DFT results

DFT (r2SCAN) gives the hexagonal Mo$_{5}$N$_{6}$ (10-13) surface (space group P6$_{3}$/mcm) a surface energy σ of 2.0 J/m².

hybrid DFT (HSE06) predicts that monoclinic K$_{2}$Lu$_{2}$HfO$_{6}$ (space group C2/m) has a computed minimum direct band gap of 5.79 eV.

DFT (r2SCAN) gives hexagonal Co$_{3}$Ni (space group P6$_{3}$/mmc) a volume of 11 Å^3/atom.

r2SCAN+rVV10 predicts that tetragonal LiSbN$_{2}$ (space group I4$_{1}$/amd) has a bulk modulus K of 143 GPa.